First-principles data

We ran DFT-r2SCAN on La2AuO4 [Cmce] and found that its perceptual lightness L* is 44, its a* coordinate in CIELAB color space is 5, its colour coordinate b* is -2 and its colour coordinate C* (CIELAB) is 6.
When Mg5Pt6Au [Immm] is calculated with DFT-r2SCAN, the perceptual lightness L* is 81, the a* coordinate in CIELAB color space is -2, the colour coordinate b* is 6 and the colour coordinate C* (CIELAB) is 7.
We ran DFT-r2SCAN on Ba2CuGeSi2 [Fmmm] and found that its perceptual lightness L* is 70, its a* coordinate in CIELAB color space is -2, its colour coordinate b* is 2 and its colour coordinate C* (CIELAB) is 3.
We ran DFT-r2SCAN on Cu2HfSi [Cmcm] and found that its perceptual lightness L* is 77, its a* coordinate in CIELAB color space is 1, its colour coordinate b* is 2 and its colour coordinate C* (CIELAB) is 3.
We ran DFT-r2SCAN on Y3IrS2 [I4/mmm] and found that its perceptual lightness L* is 61, its a* coordinate in CIELAB color space is 1, its colour coordinate b* is -12 and its colour coordinate C* (CIELAB) is 12.
We ran r2SCAN+rVV10 on Ba2NiSb2 [C2/m] and found that its perceptual lightness L* is 66, its a* coordinate in CIELAB color space is 3, its colour coordinate b* is 5 and its colour coordinate C* (CIELAB) is 6.
We ran DFT-r2SCAN on BaZnAl2 [R3m] and found that its perceptual lightness L* is 80, its a* coordinate in CIELAB color space is -5, its colour coordinate b* is 7 and its colour coordinate C* (CIELAB) is 8.
We ran DFT-r2SCAN on Ir5PtAl6 [Cmmm] and found that its perceptual lightness L* is 75, its a* coordinate in CIELAB color space is 2, its colour coordinate b* is 5 and its colour coordinate C* (CIELAB) is 5.